amorphous In-Ga-Zn-O (In:Ga:Zn = 2:1:3), O atom (of those within 4 Å) whose 1s level changes most at an O vacancy (charge 0); LAK with a full core hole on r²SCAN geometries (remark: such values missed their lab check; a learned potential made the glass; some sites may ionize in a larger cell; some sites include a lasting rearrangement of the glass); 1σ width of the distribution of O K-edge absorption centroid shifts over 27 sites 0.17 eV; O K-edge absorption centroid shift relative to the same atom without the defect, averaged over the 3 sites coordinated by 2 In and 1 Ga -0.23 eV; O K-edge absorption centroid shift relative to the same atom without the defect, averaged over the 4 sites coordinated by 2 In and 2 Zn 0.08 eV; mean O K-edge center-of-mass shift with respect to the defect-free structure at the same site, 5 sites bonded to 1 In, 1 Ga and 2 Zn -0.16 eV
amorphous gallium zinc oxide with an atomic Ga:Zn ratio of 1:1, O atom (of those within 4 Å) whose 1s level changes most at an O vacancy (charge 0); r²SCAN with half a core hole (remark: such values missed their lab check; a learned potential made the glass; some sites include a lasting rearrangement of the glass); 1σ width of the distribution of O K-edge absorption centroid shifts over 32 sites 0.23 eV; O K-edge absorption centroid shift relative to the same atom without the defect, averaged over the 10 sites coordinated by 2 Ga and 1 Zn -0.09 eV; O K-edge absorption centroid shift relative to the same atom without the defect, averaged over the 6 sites coordinated by 2 Ga and 2 Zn 0.00 eV; mean O K-edge center-of-mass shift with respect to the defect-free structure at the same site, 4 sites bonded to 3 Ga -0.09 eV; O K-edge absorption centroid shift relative to the same atom without the defect, averaged over the 6 sites coordinated by 1 Ga and 2 Zn 0.01 eV; O K-edge absorption centroid shift relative to the same atom without the defect, averaged over the 5 sites coordinated by 1 Ga and 3 Zn -0.03 eV
amorphous In-Ga-Zn oxide (In:Ga:Zn = 2:3:1), O atom (of those within 4 Å) whose 1s level changes most at an O vacancy (charge 0); r²SCAN with half a core hole (remark: such values missed their lab check; a learned potential made the glass; some sites may ionize in a larger cell; some sites include a lasting rearrangement of the glass); 1σ width of the distribution of O K-edge absorption centroid shifts over 32 sites 0.28 eV; O K-edge absorption centroid shift relative to the same atom without the defect, averaged over the 6 sites coordinated by 2 In and 1 Ga -0.06 eV; mean O K-edge center-of-mass shift with respect to the defect-free structure at the same site, 3 sites bonded to 2 In, 1 Ga and 1 Zn 0.05 eV; O K-edge absorption centroid shift relative to the same atom without the defect, averaged over the 3 sites coordinated by 3 In and 1 Zn -0.12 eV; O K-edge absorption centroid shift relative to the same atom without the defect, averaged over the 5 sites coordinated by 1 In and 2 Ga -0.14 eV; mean O K-edge center-of-mass shift with respect to the defect-free structure at the same site, 4 sites bonded to 1 In, 1 Ga and 1 Zn -0.19 eV